4H-SiC, complex of a F-for-C substitution and a N-for-C substitution, 4H polytype, charge +1, spin 1/2, on the hexagonal site of C and the quasi-cubic site of C, about C1 symmetry, nucleus: C with 4 Si at 1.86 to 1.90 Å, 1.86 Å from the atom with the most spin
functional: r2SCAN on HSE06 geometries
remark: this charge is never the stable one; in a test radical the isotropic part was over 25% off the all-electron value
isotropic ¹³C hyperfine coupling constant: 38.0 MHz
dipolar ¹³C hyperfine coupling constant T (A∥ = a_iso + 2T): 4.36 MHz